Simulation summary

## NbHfCN [R3m], (11-20) surface plane, film thickness 6.4 Å
r²SCAN results
remark: doubtful: it includes the strain energy of another functional's geometry
surface energy: 3.11 J/m²